AgPdAsO₆ (P3̄1c, #163) by r2SCAN -> bulk modulus K 142 GPa
Ti₂Ni₃Pt₃ (Pmmm, #47) by r2SCAN -> bulk modulus K 235 GPa
Cu₃OsCl₈ (C222, #21) by r2SCAN -> average volume per atom 21.1 Å³ per atom
Ca₆ZnGa (I4/mmm, #139) by r2SCAN -> width of the photon-energy range with hyperbolic dispersion 0.00 eV, mean ε2 over 800–2500 nm (interband only, no Drude term) 32
Rh5Ir4 (I4/mmm), 193Ir Mössbauer spectrum by r2SCAN -> iridium isomer shift referenced to metallic iridium 0.48 mm/s
Tl₄U₃PuSe₈ (R3̄m, #166) by r2SCAN+rVV10 -> mean Bader effective charge QB of Tl 0.55 e, mean Bader effective charge QB of U 1.82 e, mean Bader effective charge QB of Pu 1.64 e, mean Bader effective charge QB of Se -1.16 e
YbCu₂Si₂ (I4/mmm, #139) by r2SCAN -> Yb 5d orbital occupancy per atom 2.2, centroid of the occupied Yb 5d PDOS (EF = 0) -4.03 eV, Yb 4f orbital occupancy per atom 13.6, centroid of the occupied Yb 4f PDOS (EF = 0) -0.34 eV, Cu 3d orbital occupancy per atom 9.7, centroid of the occupied Cu 3d PDOS (EF = 0) -3.76 eV
K₁₀Se₄S (I4/m, #87) by r2SCAN+rVV10 -> in-plane (ab) hole effective mass 42 m₀, mh* (∥ c) 36 m₀
LuNi2O4 (Fd-3m) by r2SCAN+U -> bare intraband plasma frequency ħω_p 1.65 eV, energy of the lowest plasmon mode 1.24 eV, transparency window width above the plasmon energy 0.35 eV, total solar absorptance of an opaque surface 71 %, VLT (10 nm film) 71 %, mean ε2 over 800–2500 nm (interband only, no Drude term) 4.2
KLiO (Cmce) by r2SCAN -> modulus of the lithium nuclear quadrupole coupling e²Qq/h 0.610 MHz, highest Li NQR frequency 0.309 MHz, Vzz at the O nucleus 4.02 ×10²¹ V/m², η of the EFG at O 0.20, modulus of the oxygen nuclear quadrupole coupling e²Qq/h 2.49 MHz, highest O NQR frequency 0.741 MHz
Zr₄Ru₅Sn (P4/mmm, #123) by r2SCAN -> wavelength of the reflectance dip 570 nm, reflectance R(λ_dip) 48 %
C28H20N4O10 (P-1) by r2SCAN+rVV10 shifted to the HSE06 gap -> calculated onset–gap separation (E_onset − E_gap) 0.02 eV, threshold energy for direct absorption of 10 per micrometer 2.65 eV, α_dir(589 nm) 0.00 per μm, ideal PCE at 0.5 μm absorber thickness (direct transitions only) 15.2 %
KCu₃F₉ (Amm2, #38) by HSE06 -> calculated electronic band gap 0.00 eV
SrAu2Si2 (I4/mmm) by r2SCAN -> wavelength of the reflectance dip 560 nm, reflectance R(λ_dip) 40 %
Ca₂PtAuN (P4/mmm, #123) by r2SCAN -> nearest-neighbour bond length d(Pt–N) 1.93 Å, nearest-neighbour bond length d(Ca–N) 2.50 Å, nearest-neighbour bond length d(Ca–Au) 3.15 Å
Ta₂NbFe₃ (P4/mmm, #123) by r2SCAN -> Bader volume averaged over Ta sites 14.7 Å3, Bader volume averaged over Nb sites 14.5 Å3, Bader volume averaged over Fe sites 14.2 Å3